{"compound": "Tl₆TeO₁₂", "space_group": "R3̄", "method": "DFT-r2SCAN", "bulk modulus [GPa]": 136}
{"compound": "magnesium dibromide", "space_group": "P3̄m1", "method": "r2SCAN+rVV10", "average Bader charge of Mg [e]": 1.71, "average Bader charge of Br [e]": -0.86}
{"compound": "CsVO₅Se", "space_group": "P2₁", "method": "DFT-r2SCAN", "energy above the convex hull [meV/atom]": 0.0, "cohesive energy per atom [eV atom⁻¹]": 4.66, "theoretical density [g/cm^3]": 3.83}
{"compound": "Rh₆SrSi₄", "space_group": "P6̄m2", "method": "DFT-r2SCAN", "Re εr at 633 nm wavelength": 4.1, "imaginary permittivity ε″ at 633 nm": 23}
{"compound": "Ru₆Mn₅Ge", "space_group": "Cmmm", "method": "DFT-r2SCAN", "3d-projected electron count per Mn site in the occupied bands": 5.5, "occupied Mn 3d band centre relative to EF [eV]": -2.82, "4d-projected electron count per Ru site in the occupied bands": 7.4, "occupied Ru 4d band centre relative to EF [eV]": -2.73, "4s-projected electron count per Ge site in the occupied bands": 1.4, "occupied Ge 4s band centre relative to EF [eV]": -9.69}
{"compound": "Ta2VC3", "space_group": "C2/m", "method": "DFT-r2SCAN", "volume [Å^3/atom]": 10.5}
{"compound": "DyNiGa", "space_group": "Pnma", "method": "DFT-r2SCAN", "ρ × λ (worst axis) [×10⁻¹⁶ Ω m²]": 24.0}
{"compound": "ZnRh₂Sr₂", "space_group": "Immm", "method": "DFT-r2SCAN", "hyperbolic spectral bandwidth Δ(ħω) [eV]": 0.00, "⟨ε2^inter⟩ (800–2500 nm)": 22}
{"compound": "InZr₄C₂Se", "space_group": "P6̄m2", "method": "DFT-r2SCAN", "principal EFG component Vzz at the In site [×10²¹ V/m²]": -27.3, "quadrupole asymmetry parameter for indium": 0.00, "unsigned quadrupole coupling constant (QCC) of In [MHz]": 509, "highest ν_NQR(In) [MHz]": 84.9, "principal EFG component Vzz at the C site [×10²¹ V/m²]": 0.23, "quadrupole asymmetry parameter for carbon": 0.00}
{"compound": "TcLa₂O₆", "space_group": "P2₁/c", "method": "DFT-r2SCAN", "300 K effective density of valence-band states NV [cm^-3]": 2.3e+20, "VB1–VB2 splitting in the spin channel of the VBM [eV]": 0.00, "absolute energy difference between the majority- and minority-spin VBMs [eV]": 1.68}
{"compound": "GaCuI₂Br₂", "space_group": "P1", "method": "DFT-r2SCAN", "electronic band gap at the r2SCAN level without SOC [eV]": 2.14}
{"compound": "Pd₃NiZr₃As₄", "space_group": "Pm", "method": "DFT-r2SCAN", "enthalpy of formation [eV atom⁻¹]": -0.90}
{"compound": "AuIr₂B₂", "space_group": "I4/mmm", "method": "DFT-r2SCAN", "volume [Å^3/atom]": 12.2}
{"compound": "MoGaInO₆", "space_group": "P4₂nm", "method": "DFT-r2SCAN", "calculated smallest direct gap [eV]": 1.43}
{"compound": "Sr2PN3", "space_group": "Cmce", "method": "DFT-r2SCAN", "hydrostatic pressure coefficient of the energy gap [meV/GPa]": 21.4, "calculated hydrostatic deformation potential of the gap (dE_g/dlnV) [eV]": -2.36, "calculated V(∂Eg^dir/∂V) [eV]": -2.70, "bulk modulus [GPa]": 110}
{"compound": "Ru₂CsO₈", "space_group": "R3̄m", "method": "DFT-r2SCAN", "5p-projected electron count per Cs site in the occupied bands": 6.0, "occupied Cs 5p band centre relative to EF [eV]": -7.52, "4d-projected electron count per Ru site in the occupied bands": 5.1, "occupied Ru 4d band centre relative to EF [eV]": -7.34, "2p-projected electron count per O site in the occupied bands": 4.6, "occupied O 2p band centre relative to EF [eV]": -4.40}
{"compound": "Ir₃Rh₂Ba₂B₄", "space_group": "Fmmm", "method": "DFT-r2SCAN", "ρ × λ (worst axis) [×10⁻¹⁶ Ω m²]": 30.5}
{"compound": "La6Co13Sb", "space_group": "I4/mcm", "method": "DFT-r2SCAN", "volume [Å^3/atom]": 18.9}
{"compound": "V₄CuO₁₁", "space_group": "Cm", "method": "DFT-HSE06", "largest magnitude of the magnetisation integrated over one Cu-centred atomic sphere [Bohr magnetons]": 0.76}
{"compound": "Ga₂Ag₇Mg₃", "space_group": "I4/mmm", "method": "DFT-r2SCAN", "principal EFG component Vzz at the Ga site [×10²¹ V/m²]": 1.63, "quadrupole asymmetry parameter for gallium": 0.00, "unsigned quadrupole coupling constant (QCC) of Ga [MHz]": 6.76, "highest ν_NQR(Ga) [MHz]": 3.38}
{"compound": "Tl₄OSe", "space_group": "P2₁/m", "method": "r2SCAN+rVV10", "energy above the convex hull [meV/atom]": 48, "cohesive energy per atom [eV atom⁻¹]": 3.00, "theoretical density [g/cm^3]": 8.82, "ΔEf with SOC [eV atom⁻¹]": -0.436}
{"compound": "InZnON", "space_group": "Pmc2₁", "method": "DFT-r2SCAN", "average volume of zinc atoms by Bader partitioning [Å3]": 11.2, "average volume of indium atoms by Bader partitioning [Å3]": 14.9, "average volume of oxygen atoms by Bader partitioning [Å3]": 13.6, "average volume of nitrogen atoms by Bader partitioning [Å3]": 15.0}
{"compound": "In4Sn3O12", "space_group": "P1", "method": "r2SCAN+SOC", "hole-band spin splitting [meV]": 0.00, "conduction-band spin splitting [meV]": 0.00}
{"compound": "Zn₂RuY₃", "space_group": "P4/mmm", "method": "DFT-r2SCAN", "DOS at the Fermi level [per eV per atom]": 0.71}
{"compound": "PdCu2Au9", "space_group": "P4/mmm", "method": "DFT-r2SCAN", "volume [Å^3/atom]": 16.4}
{"compound": "BaAt₃", "space_group": "P2₁/m", "method": "r2SCAN+rVV10", "volume [Å^3/atom]": 46.6}
{"compound": "Sn₂Ti₃ScN₂", "space_group": "P3m1", "method": "DFT-r2SCAN", "average Bader charge of Sc [e]": 1.53, "average Bader charge of Ti [e]": 1.45, "average Bader charge of Sn [e]": -0.97, "average Bader charge of N [e]": -1.97}
{"compound": "Al₃Zn₂Ag₂", "space_group": "P2₁/c", "method": "DFT-r2SCAN", "calculated band gap Eg [eV]": 0.00}
{"compound": "C₂₄H₂₆Co", "space_group": "P1̄", "method": "r2SCAN+rVV10", "3d-projected electron count per Co site in the occupied bands": 7.6, "barycentre of the filled part of the Co 3d band referenced to the valence band edge Ev [eV]": -1.88, "2p-projected electron count per C site in the occupied bands": 3.1, "barycentre of the filled part of the C 2p band referenced to the valence band edge Ev [eV]": -6.62, "1s-projected electron count per H site in the occupied bands": 0.6, "barycentre of the filled part of the H 1s band referenced to the valence band edge Ev [eV]": -6.66}
{"compound": "Sr₂CN₂BrCl", "space_group": "Cm", "method": "DFT-r2SCAN", "me* along b [m_e]": 0.39, "conduction-band effective mass at 2° from [101] [m_e]": 0.47, "conduction-band effective mass at 18° from [101̄] [m_e]": 0.60}
{"compound": "NpTlRb₂O₆", "space_group": "I4/mmm", "method": "DFT-HSE06", "calculated band gap Eg [eV]": 3.04}
{"compound": "Zn₂RhNb", "space_group": "Pmmn", "method": "DFT-r2SCAN", "hyperbolic spectral bandwidth Δ(ħω) [eV]": 0.00, "⟨ε2^inter⟩ (800–2500 nm)": 38}